DFT results

Task: estimate the r2SCAN + T-matrix and Boltzmann transport result for a Fe-for-Si substitution (FeSi) in beta-Si3N4 (RTA at 300 K, q = -2, S = 4/2, n_def = 1×10²⁰ cm⁻³, without phonon–carrier scattering) (remark: this method missed its lab check on dopants that give free carriers; the defect's scattering is probably a little low; leaves out scattering by the defect's spin or reorientation; may not be converged in the phonon mesh; this method makes the pure crystal's conductivity far too high).
Answer: ν at 50% cumulative κ_L 2.6 THz and phonon mean free path ℓ at which the normalised accumulated κ is 50% 380 nm

Task: estimate the HSE06 on r2SCAN geometries result for an In atom (bonded to 5 O; 3.93 Å from the defect) at an O vacancy holding two H (charge +2; as one H on metal and a hydroxyl; the missing O was bonded to 3 In; nearest metals In at 1.8 Å, In at 2.2 Å, In at 2.3 Å, In at 3.7 Å and In at 3.7 Å) in amorphous oxide of In and Ga in the atomic ratio 3:1 (remark: such values missed their lab check, which had only other elements; a learned potential made the glass).
Answer: quadrupole coupling constant C_Q of ¹¹⁵In 196 MHz